Simulation summary

ordered Mg$_{0.25}$Cd$_{0.75}$S$_{0.5}$Te$_{0.5}$ (010) surface (#8), 4.3 Å thick film; PET-MAD-S 1.6+D3(BJ) (machine-learned potential); surface energy per unit area: 0.41 J/m^2
Y$_{2}$NiP (yttrium nickel phosphide) (#38), (110) slab, 8.3 Å thick film; WC; electronic DOS in a window of about ±0.2 eV centered on the Fermi energy: 0.651 states/eV per atom